| Compound | Symmetry | Functional | Result |
|---|---|---|---|
| intermetallic Mn2Pd7Au2 | Imm2, #44 | r²SCAN | magnetic moment 0.00 μB per atom |
| CuIn2Se3I | Cm | r²SCAN + spin-orbit coupling | spin splitting ΔEVB 3 meV; coefficient α of the SOC-induced valence-band spin splitting 0.33 eV Å; conduction band spin-splitting energy 0.00 meV; spin-splitting parameter α of the conduction band 0.21 eV Å |